We ran r2SCAN+rVV10 on a free-standing (100) film of 6 cation layers cut from monoclinic (P21/c) ZrO2 (2×1 cell, bare) (remark: not checked against measurements) and found that its spacing between cation layers 1 and 2 (counted from the surface, mean of both faces) is 2.215 Å, its spacing between cation layers 2 and 3 (counted from the surface, mean of both faces) is 2.809 Å and its spacing between cation layers 3 and 4 (counted from the surface, mean of both faces) is 2.257 Å.

We ran r2SCAN+rVV10 on an unsupported 12-cation-layer (011) slab cleaved from ferroelectric o-Hf0.5Zr0.5O2 (Pca21) (clean slab, c as the polar axis, Hf layers alternating with Zr layers, sides named by the initial, as-cut polarization) (remark: not checked against measurements; the film left that phase as it relaxed, and what it became depends on the search) and found that its spacing between cation layers 1 and 2 (counted from the polarization's positive face) is 1.137 Å, its spacing between cation layers 2 and 3 (counted from the polarization's positive face) is 2.490 Å, its spacing between cation layers 3 and 4 (counted from the polarization's positive face) is 1.298 Å, its spacing between cation layers 4 and 5 (counted from the polarization's positive face) is 2.355 Å, its spacing between cation layers 5 and 6 (counted from the polarization's positive face) is 1.351 Å and its spacing between cation layers 6 and 7 (counted from the polarization's positive face) is 2.326 Å.

When a freestanding HfO2 membrane with (001) faces and 5 cation layers, derived from the antipolar orthorhombic Pbca polymorph (bare slab, Miller indices for a 10.0 × 5.2 × 5.0 Å cell) is calculated with r2SCAN+rVV10 (remark: not checked against measurements), the spacing between cation layers 1 and 2 (counted from the surface, mean of both faces) is 2.274 Å and the spacing between cation layers 2 and 3 (counted from the surface, mean of both faces) is 2.568 Å.

We ran r2SCAN+rVV10 on a free-standing (100) film of 8 cation layers cut from anatase (I41/amd) TiO2 (in-plane lattice relaxed, with areas as cut, bare) (remark: not checked against measurements) and found that its spacing between cation layers 1 and 2 (counted from the surface, mean of both faces) is 1.633 Å, its spacing between cation layers 2 and 3 (counted from the surface, mean of both faces) is 2.111 Å, its spacing between cation layers 3 and 4 (counted from the surface, mean of both faces) is 1.749 Å and its spacing between cation layers 4 and 5 (counted from the surface, mean of both faces) is 2.035 Å.